Simulation summary

TiMo (Pmmn), (100) surface, 11.1 Å film
functional: HSE06
computed electronic band gap: 0.00 eV

tetragonal Co<sub>3</sub>CuAl<sub>2</sub> (P4mm), neutral aluminum vacancy (VAl) (next to 4 Al, 9 Co and 1 Cu), 24-atom cell
functional: PBEsol
DOS near E<sub>F</sub> (about ±0.4 eV): 0.924 states/eV per atom
spin polarisation of the electronic states near the Fermi level: -47.47 %
cell spin magnetic moment: 12.76 μB
max. atomic spin moment m<sub>s</sub>: 1.452 μB

orthorhombic Ba<sub>6</sub>Au<sub>3</sub>SbAs<sub>2</sub> (Immm)
functional: r2SCAN+D4
computed electronic band gap: 0.83 eV

orthorhombic YAg<sub>2</sub>Al<sub>2</sub> (Cmme), substitutional cadmium impurity at the aluminum site (CdAl) (5-fold site), 1 in 12
functional: PBEsol
DOS near E<sub>F</sub> (about ±0.4 eV): 0.519 states/eV per atom

NbW2S3Se3 (P3m1)
functional: r2SCAN+rVV10
DOS near E<sub>F</sub> (about ±0.4 eV): 0.254 states/eV per atom

Na2ZrCl6 (R-3), sheet, 2 layers
functional: LDA
remark: doubtful: the result may have an error that comes from the set-up or the analysis
conduction-band effective mass: 2.23 m_e

monoclinic AgAuC<sub>2</sub>N<sub>2</sub>S<sub>2</sub> (Cc)
functional: OFR2
remark: doubtful: it includes the strain energy of another functional's geometry
E<sub>form</sub>: 0.24 eV/atom

orthorhombic zinc metasilicate (ZnSiO<sub>3</sub>) (Ibam), substitutional tin impurity at the silicon site (SnSi), 12.5% Sn
functional: PBEsol
computed widest band gap in the vicinity of the Fermi level: 2.865 eV
computed energy gap between occupied and unoccupied states: 2.865 eV

tetragonal ZnSiSb<sub>2</sub> (I-42d), (110) surface, 10.7 Å film
functional: HSE06
computed electronic band gap: 0.69 eV

tetragonal ScFe<sub>4</sub>P<sub>2</sub> (P4<sub>2</sub>/mnm), (001) surface, 8.8 Å film
functional: r²SCAN
magnetic moment per atom: 1.24 μB/atom

hexagonal TiMoSSe<sub>3</sub> (P-6m2)
functional: SG4
DOS near E<sub>F</sub> (about ±0.4 eV): 0.364 states/eV per atom

rhombohedral CsCrTe<sub>2</sub> (R-3m), neutral tellurium vacancy (VTe), 28-atom cell, from the pure elements
functional: PBEsol
defect formation energy: 2.36 eV

ScAl2Si2 (P-3m1), (10-11) surface, 9.3 Å film
functional: rev-vdW-DF2
remark: doubtful: it includes the strain energy of another functional's geometry
surface formation energy: 1.02 J/m²

orthorhombic Hf<sub>6</sub>MnZn<sub>5</sub> (Immm)
functional: PBEsol
DOS near E<sub>F</sub> (about ±0.4 eV): 0.488 states/eV per atom

TiFeCoSn (F-43m)
functional: LDA
remark: doubtful: it includes the strain energy of another functional's geometry
E<sub>form</sub>: -0.39 eV/atom

Pt<sub>3</sub>S<sub>2</sub>Se<sub>4</sub>, two-dimensional (2D) nanosheet
functional: PBEsol
electron affinity (EA): 4.39 eV